[HSE06] ZnN6 in C2: calculated largest spacing between adjacent energy levels near the Fermi level = 5.259 eV, calculated HOMO-LUMO energy gap ΔEHL = 5.259 eV
[Stillinger-Weber (force field)] HgZn2Te3 in P3m1: elastic stiffness constant C44 = 15.03 GPa, νH = 0.336, longitudinal wave velocity of the polycrystalline aggregate = 3.338 km s⁻¹, transverse elastic wave velocity in the polycrystal = 1.660 km s⁻¹, Debye characteristic temperature from elastic data = 178.4 K
[SevenNet-l3i5 (machine-learned potential)] Cs2AuH5 in I4mm, (100) slab, 15.5 Å film: E_surf = 0.1 J/m²
[optPBE-vdW] Zr2Sc16As6P9S3 in P1, far pair: N(E) within ~0.4 eV of EF = 0.290 states/eV per atom